DFT results

| formula | space group | theory | result |
|---|---|---|---|
| FeSeS | Pmn21 | r2SCAN | shortest Fe–S bond length 2.23 Å; shortest Fe–Se bond length 2.35 Å |
| Pd8GeSb2 | Immm | r2SCAN | shortest Pd–Ge bond length 2.52 Å; shortest Pd–Sb bond length 2.63 Å |
| AgHf2 | I4/mmm | r2SCAN | shortest Hf–Ag bond length 3.00 Å |
| Ga2Ru3Hf | P-3m1 | r2SCAN | shortest Ru–Ga bond length 2.60 Å; shortest Hf–Ru bond length 2.63 Å |
| Sn3Mg | Pm-3m | r2SCAN | shortest Mg–Sn bond length 3.30 Å |
| Au2Pd5La4 | P2/m | r2SCAN | nearest-neighbour spacing d(Au–Au) 2.76 Å; shortest Pd–Au bond length 2.78 Å; nearest-neighbour spacing d(Pd–Pd) 2.81 Å; shortest La–Pd bond length 2.87 Å |
| Tl5LaCl8 | I-4 | r2SCAN+rVV10 | shortest La–Cl bond length 2.90 Å; shortest Tl–Cl bond length 3.08 Å |
| La2ScPt7P3 | I-4m2 | r2SCAN | shortest Pt–P bond length 2.36 Å; nearest-neighbour spacing d(Pt–Pt) 2.84 Å; shortest Sc–Pt bond length 2.84 Å; shortest La–P bond length 3.09 Å |
| PtGa2Br8 | C2/m | r2SCAN+rVV10 | shortest Ga–Br bond length 2.27 Å; shortest Pt–Br bond length 2.44 Å |
| V2YLuO8 | I-4m2 | r2SCAN | shortest V–O bond length 1.70 Å; shortest Lu–O bond length 2.27 Å; shortest Y–O bond length 2.28 Å |
| NaMg2AlTe4 | Pmn21 | r2SCAN+rVV10 | shortest Al–Te bond length 2.61 Å; shortest Mg–Te bond length 2.79 Å; shortest Na–Te bond length 3.02 Å |
| IrTe2 | C2 | r2SCAN+rVV10 | shortest Ir–Te bond length 2.60 Å |
| AuSc4SiN | Cmcm | r2SCAN | shortest Sc–N bond length 2.16 Å; shortest Sc–Au bond length 2.66 Å; shortest Sc–Si bond length 2.76 Å |
| Co5Fe11 | P4/mmm | r2SCAN | shortest Fe–Co bond length 2.45 Å; nearest-neighbour spacing d(Fe–Fe) 2.45 Å |
| FeTa2O6 | Pbcn | r2SCAN+U | shortest Ta–O bond length 1.82 Å; shortest Fe–O bond length 2.06 Å |
| La8As3SeS4 | R-3m | r2SCAN+rVV10 | shortest La–S bond length 2.95 Å; shortest La–As bond length 3.02 Å; shortest La–Se bond length 3.06 Å |